At the r²SCAN level, the (110) surface of AgScSnS4 (space group Imma) (ending in half a plane of Ag over 2 S) shows a mean surface energy of 0.47 J/m², a filled surface states above valence top of 0.14 eV and a mean tensile surface stress averaged over directions of 0.8 N/m. According to r²SCAN, the (010) surface of Ba3Zn6Si4TeO20 (space group C2/m) (ending in half a plane of O over Si2O4 and, on the other side, ending in half a plane of O over Ba3TeO4) has a mean surface energy of 1.30 J/m², an empty surface states below conduction bottom of 0.49 eV and a mean tensile surface stress averaged over directions of 0.5 N/m. At the r²SCAN level, the (001) surface of Ca2AlTaO6 (space group P21/c) (ending in 2 O over AlTa and, on the other side, ending in Ca2O2 over 2 O) shows a mean surface energy of 1.47 J/m², a filled surface states above valence top of 1.11 eV and a mean tensile surface stress averaged over directions of 1.9 N/m. At the r²SCAN level, the (001) surface plane of tetragonal Cu1 Dy1 Sb2 (space group P4/nmm, no. 129) (top layer 2 Sb, then Dy and, on the other side, top layer Dy, then Sb) shows a mean surface energy of 0.94 J/m² and a mean tensile surface stress averaged over directions of -0.1 N/m. At the r²SCAN level, the (110) surface plane of CCTO (calcium copper titanium oxide) (top layer 2 O, then O) shows a mean surface energy of 1.25 J/m², a filled surface states above valence top of 0.29 eV, an empty surface states below conduction bottom of 0.30 eV and a mean tensile surface stress averaged over directions of 1.5 N/m. According to r²SCAN+rVV10, the (001) surface plane of tetragonal Ag1 Ba8 Bi5 (space group I-4, no. 82) (top layer a half layer of Ag, then 2 Ba) has a mean surface energy of 0.62 J/m², an empty surface states below conduction bottom of 0.20 eV and a mean tensile surface stress averaged over directions of 0.1 N/m. At the r²SCAN+rVV10 level, the (10-11) surface plane of rhombohedral Ge1 La8 S4 Se3 (space group R-3m, no. 166) (top layer 4 La, then GeSeS2 and, on the other side, top layer Se2S2, then 4 La) shows a mean surface energy of 1.47 J/m² and a mean tensile surface stress averaged over directions of -0.4 N/m. At the r²SCAN+rVV10 level, the (110) surface plane of tetragonal Al1 Cu2 Ga1 Te4 (space group I-4, no. 82) (top layer CuAlTe2, then CuGaTe2 and, on the other side, top layer CuGaTe2, then CuAlTe2) shows a mean surface energy of 0.51 J/m² and a mean tensile surface stress averaged over directions of 0.5 N/m.